{"compound": "a CuInP2S6-type monolayer of CuInP2S6", "system": "at +4% biaxial strain, in a form with the mobile ion in the middle plane, moved towards the other metal, on the polar form's lattice", "method": "DFT-LDA", "remark": "not checked against measurements", "total energy referenced to the polar configuration [meV per 10-atom cell]": 217.60}
{"compound": "CuInP2S6-type monolayer of CuInP2Se6", "system": "in a form with no polar shift, on the polar form's lattice", "method": "HSE06 on r²SCAN+rVV10 geometries", "remark": "not checked against measurements", "total energy referenced to the polar configuration [meV per 10-atom cell]": 105.75}